- In2SeS in P63mc, at 4 GPa: PBE+D3(BJ) softest optical mode frequency at q = 0 (negative if unstable) 29.18 cm-1
- 2H-YCuO₂ in P6₃/mmc: DFT-PBE softest optical mode frequency at q = 0 (negative if unstable) 38.35 cm-1, ⟨ε_∞⟩ 4.869
- α-lithium nitride, ε_biax = +3% in the (101̄0) plane, all other strains zero: DFT-PBEsol softest optical mode frequency at q = 0 (negative if unstable) -73.77 cm-1
- hexagonal cadmium sulfide, P = 4 GPa: DFT-PBE softest optical mode frequency at q = 0 (negative if unstable) 36.75 cm-1
- Pb₃GeSe₄ in P4/mmm: DFT (LDA) softest optical mode frequency at q = 0 (negative if unstable) -108.4 cm-1
- TlIn₃P₄ in P3m1: SevenNet-0 (machine-learned potential) softest optical mode frequency at q = 0 (negative if unstable) 35.90 cm-1
- wurtzite SiGe in P63mc, +2.4% uniaxial strain along [11-20], other dimensions held: PET-OMAD-S (machine-learned potential) softest optical mode frequency at q = 0 (negative if unstable) 69.49 cm-1
- KGaSnO₄ in P6₃: MACE-MPA-0+D3(BJ) (machine-learned potential) softest optical mode frequency at q = 0 (negative if unstable) -103.6 cm-1
- CaZn2S2Se in Imm2: DFT-PBEsol softest optical mode frequency at q = 0 (negative if unstable) 41.77 cm-1, ⟨ε_∞⟩ 5.652, static refractive index n(0) averaged over directions 2.377
- LaY₂LuO₆ in Cm: MACE-MPA-0 (machine-learned potential) softest optical mode frequency at q = 0 (negative if unstable) 68.83 cm-1
- CdZn₂O₃ in Imm2, (001) in-plane biaxial strain of -0.75%: DFT-PBEsol softest optical mode frequency at q = 0 (negative if unstable) 72.76 cm-1
- WMoS2Se2, sheet, +2.25% biaxial strain in its plane: Stillinger-Weber (force field) softest optical mode frequency at q = 0 (negative if unstable) 125.3 cm-1
- CdHgTe₂ in P3m1: DFT (LDA) softest optical mode frequency at q = 0 (negative if unstable) 22.69 cm-1
- CuPt-type InGaP₂, ε_biax = +3% in the (0001) plane, all other strains zero: DFT-PBEsol softest optical mode frequency at q = 0 (negative if unstable) 65.55 cm-1
- GaAl₂Sb₂As in P3m1, (101̄0) in-plane biaxial strain of +3%: DFT (r2SCAN) softest optical mode frequency at q = 0 (negative if unstable) 48.82 cm-1
- sphalerite (zinc sulfide), ε_biax = +1% in the (001) plane, all other strains zero: DFT-PBEsol softest optical mode frequency at q = 0 (negative if unstable) 271.4 cm-1